Calculated properties

compound  system  method  remark  adsorption energy (negative if bound) [eV]
aniline adsorbed on α-quartz SiO2(0001) with 9.7 geminal silanols per nm²  intact molecule, surface coverage 0.70 nm^-2  HSE06-D3//r2SCAN+rVV10  the same calculation in r2SCAN+rVV10 missed its lab check  -0.72